| formula | space group | theory | result |
|---|---|---|---|
| Ag3Fe(CN)6 | P-31m | r²SCAN | calculated band gap 0.62 eV |
| Na2SbF6 | P42/mnm | r²SCAN | electron mass (in the ab plane) 5.2 m_e; electron mass (along c) 4.7 m_e |